Simulation summary

crystal; space group; case; theory; remark; result
luzonite Ga3AlAs4; P-43m; Cu interstitial defect (Cu_i), ordered structure, atoms exchanged with the bulk elements; r2SCAN with HSE06 band edges; "a lower state may be missing; not checked against measurements"; "energy of defect formation with the Fermi level at the gap centre 1.62 eV; q minimizing the formation energy E_f(q) at EF = Eg/2 above the VBM 1 e"
Ga7AlAs8; F-43m; Cl-on-As substitution (ClAs), ordered alloy, 16e Wyckoff site, 4-fold Ga coordination, average bond length 2.46 Å, chemical potentials of the pure elements; HSE06; not checked against measurements; "energy of defect formation with the Fermi level at the gap centre 0.91 eV; q minimizing the formation energy E_f(q) at EF = Eg/2 above the VBM 2 e; defect formation energy ΔHD,q (q = +2, EF = EV) -0.57 eV; defect formation energy ΔHD,q (q = 0, EF = EV) 1.72 eV"
hafnium orthosilicate; I41/amd; Ar interstitial defect (Ar_i), atoms exchanged with reservoirs of the pure elements; r2SCAN with HSE06 band edges; "a lower state may be missing; not checked against measurements"; "energy of defect formation with the Fermi level at the gap centre 7.88 eV; q minimizing the formation energy E_f(q) at EF = Eg/2 above the VBM 0.00 e"
InAl3P4; P-43m; Nb-on-In substitution (NbIn), ordered structure, atoms exchanged with the bulk elements; r2SCAN with HSE06 band edges; not checked against measurements; "energy of defect formation with the Fermi level at the gap centre 1.27 eV; q minimizing the formation energy E_f(q) at EF = Eg/2 above the VBM 0.00 e"
cubic lanthanum(III) oxide; -; Br-on-O substitution (BrO), atoms exchanged with reservoirs of the pure elements; rev-vdW-DF2 with HSE06 band edges; "not converged with the cell's size; not checked against measurements"; "energy of defect formation with the Fermi level at the gap centre 3.17 eV; q minimizing the formation energy E_f(q) at EF = Eg/2 above the VBM 1 e"
monoclinic arsenic(III) selenide; -; Sc-on-As substitution (ScAs), Wyckoff site 4e with 3 Se neighbors at an average distance of 2.42 Å, chemical potentials set to those of the pure elements; r2SCAN+rVV10 with HSE06 band edges; not checked against measurements; "energy of defect formation with the Fermi level at the gap centre -3.30 eV; q minimizing the formation energy E_f(q) at EF = Eg/2 above the VBM 0.00 e"
gallium(III) phosphide; -; Li interstitial defect (Li_i), atoms exchanged with reservoirs of the pure elements; HSE06; "a lower state may be missing; not checked against measurements"; "energy of defect formation with the Fermi level at the gap centre -0.07 eV; q minimizing the formation energy E_f(q) at EF = Eg/2 above the VBM 1 e; defect formation energy ΔHD,q (q = +1, EF = EV) -1.20 eV"
magnesium aluminum oxide spinel; Fd-3m; K interstitial defect (K_i), atoms exchanged with reservoirs of the pure elements; r2SCAN with HSE06 band edges; "a lower state may be missing; not checked against measurements"; "energy of defect formation with the Fermi level at the gap centre 5.64 eV; q minimizing the formation energy E_f(q) at EF = Eg/2 above the VBM 1 e"
rhombohedral Bi2Te3; R-3m; interstitial Co, with the pure elements as reservoirs; HSE06; "a lower state may be missing; a hybrid suits this metal reservoir poorly; not checked against measurements"; "energy of defect formation with the Fermi level at the gap centre 0.11 eV; q minimizing the formation energy E_f(q) at EF = Eg/2 above the VBM 2 e; defect formation energy ΔHD,q (q = +2, EF = EV) -0.75 eV; defect formation energy ΔHD,q (q = +1, EF = EV) -0.31 eV"
ferroelectric LiNbO3; R3c; Rh on Nb's site, with the pure elements as reservoirs; HSE06; "a hybrid suits this metal reservoir poorly; not checked against measurements"; "energy of defect formation with the Fermi level at the gap centre 8.28 eV; q minimizing the formation energy E_f(q) at EF = Eg/2 above the VBM -2 e; defect formation energy ΔHD,q (q = +1, EF = EV) 7.44 eV; defect formation energy ΔHD,q (q = 0, EF = EV) 9.08 eV; defect formation energy ΔHD,q (q = -1, EF = EV) 11.07 eV; defect formation energy ΔHD,q (q = -2, EF = EV) 13.41 eV"
HZO; P-1; Sc-on-Hf substitution (ScHf), ordered structure, atoms exchanged with the bulk elements; HSE06; "a hybrid suits this metal reservoir poorly; not checked against measurements"; "energy of defect formation with the Fermi level at the gap centre 0.93 eV; q minimizing the formation energy E_f(q) at EF = Eg/2 above the VBM -1 e; defect formation energy ΔHD,q (q = +1, EF = EV) 1.72 eV; defect formation energy ΔHD,q (q = -1, EF = EV) 3.65 eV"
Pb2ZrTiO6; R3m; interstitial Cr, with the pure elements as reservoirs; HSE06; "a lower state may be missing; a hybrid suits this metal reservoir poorly; not checked against measurements"; "energy of defect formation with the Fermi level at the gap centre -0.61 eV; q minimizing the formation energy E_f(q) at EF = Eg/2 above the VBM 3 e; defect formation energy ΔHD,q (q = +4, EF = EV) -7.15 eV; defect formation energy ΔHD,q (q = +3, EF = EV) -6.49 eV; defect formation energy ΔHD,q (q = +2, EF = EV) -4.53 eV; defect formation energy ΔHD,q (q = +1, EF = EV) -1.54 eV"
rhombohedral antimony tritelluride; -; Ag interstitial defect (Ag_i), atoms exchanged with reservoirs of the pure elements; rev-vdW-DF2 with HSE06 band edges; "an unsure finite-size correction; a lower state may be missing; not checked against measurements"; "energy of defect formation with the Fermi level at the gap centre 0.63 eV; q minimizing the formation energy E_f(q) at EF = Eg/2 above the VBM 1 e"
stibnite antimony(III) sulfide; Pnma; Pb-on-Sb substitution (PbSb), 4c Wyckoff site, 6 S neighbors at an average of 2.84 Å, chemical potentials referenced to the elemental phases (Δμi = 0); r2SCAN+rVV10 with HSE06 band edges; not checked against measurements; "energy of defect formation with the Fermi level at the gap centre -0.62 eV; q minimizing the formation energy E_f(q) at EF = Eg/2 above the VBM -1 e"
Al2SbAs; P-4m2; Ta interstitial defect (Ta_i), ordered structure, atoms exchanged with the bulk elements; HSE06; "a lower state may be missing; a hybrid suits this metal reservoir poorly; not checked against measurements"; "energy of defect formation with the Fermi level at the gap centre 2.81 eV; q minimizing the formation energy E_f(q) at EF = Eg/2 above the VBM 2 e; defect formation energy ΔHD,q (q = +2, EF = EV) 1.47 eV; defect formation energy ΔHD,q (q = +1, EF = EV) 2.22 eV; defect formation energy ΔHD,q (q = 0, EF = EV) 3.40 eV"
zircon (ZrSiO4); -; Pd-on-Si substitution (PdSi), atoms exchanged with reservoirs of the pure elements; rev-vdW-DF2 with HSE06 band edges; "not converged with the cell's size; not checked against measurements"; "energy of defect formation with the Fermi level at the gap centre 10.11 eV; q minimizing the formation energy E_f(q) at EF = Eg/2 above the VBM -1 e"
MgZn7Se8; F-43m; Mn-on-Zn substitution (MnZn), ordered alloy, 4b site with 4 Se nearest neighbors at an average distance of 2.47 Å, chemical potentials set to those of the pure elements; r2SCAN with HSE06 band edges; not checked against measurements; "energy of defect formation with the Fermi level at the gap centre -0.24 eV; q minimizing the formation energy E_f(q) at EF = Eg/2 above the VBM 0.00 e"
Al4Sb3As; P-43m; P-on-Al substitution (PAl), ordered structure, atoms exchanged with the bulk elements; rev-vdW-DF2 with HSE06 band edges; not checked against measurements; "energy of defect formation with the Fermi level at the gap centre 1.93 eV; q minimizing the formation energy E_f(q) at EF = Eg/2 above the VBM 0.00 e"
calcium fluoride; Fm-3m; Pb-on-Ca substitution (PbCa), atoms exchanged with reservoirs of the pure elements; HSE06; not checked against measurements; "energy of defect formation with the Fermi level at the gap centre 5.46 eV; q minimizing the formation energy E_f(q) at EF = Eg/2 above the VBM 0.00 e; defect formation energy ΔHD,q (q = +2, EF = EV) 0.11 eV; defect formation energy ΔHD,q (q = 0, EF = EV) 5.46 eV; defect formation energy ΔHD,q (q = -2, EF = EV) 22.36 eV; defect formation energy ΔHD,q (q = -3, EF = EV) 31.12 eV"
PbZrO3; Pbam; interstitial N, with the pure elements as reservoirs; rev-vdW-DF2 with HSE06 band edges; "a lower state may be missing; not checked against measurements"; "energy of defect formation with the Fermi level at the gap centre 2.95 eV; q minimizing the formation energy E_f(q) at EF = Eg/2 above the VBM -1 e"
gamma-InSe; R3m; interstitial Pt, with the pure elements as reservoirs; r2SCAN+rVV10 with HSE06 band edges; "a lower state may be missing; not checked against measurements"; "energy of defect formation with the Fermi level at the gap centre 0.48 eV; q minimizing the formation energy E_f(q) at EF = Eg/2 above the VBM 0.00 e"
Y3Al5O12 garnet; -; Sc-on-Y substitution (ScY), atoms exchanged with reservoirs of the pure elements; r2SCAN with HSE06 band edges; not checked against measurements; "energy of defect formation with the Fermi level at the gap centre 0.72 eV; q minimizing the formation energy E_f(q) at EF = Eg/2 above the VBM 0.00 e"
GaAlSb2; P-4m2; Er on Ga's site, an ordered alloy, with the pure elements as reservoirs; rev-vdW-DF2 with HSE06 band edges; "the guest's 4f shell is frozen; not checked against measurements"; "energy of defect formation with the Fermi level at the gap centre 0.16 eV; q minimizing the formation energy E_f(q) at EF = Eg/2 above the VBM 0.00 e"
GaAl3P4; P-43m; B interstitial defect (B_i), ordered structure, atoms exchanged with the bulk elements; r2SCAN with HSE06 band edges; "a lower state may be missing; not checked against measurements"; "energy of defect formation with the Fermi level at the gap centre 3.69 eV; q minimizing the formation energy E_f(q) at EF = Eg/2 above the VBM 1 e"